Computed values

| crystal | symmetry | system | method | magnetization M [μB/atom] |
|---|---|---|---|---|
| RbUF6 | #148 | - | HSE06 hybrid DFT | 0.12 |
| V2Se3Te | #160 | - | r²SCAN+rVV10 | 0.33 |
| L12 Fe3Ga | Pm-3m | +1.5% uniaxial strain along [111] | WC | 1.75 |
| Cu4NiSi2S7 | #5 | at 6 GPa | DFT (PBEsol) | 0.07 |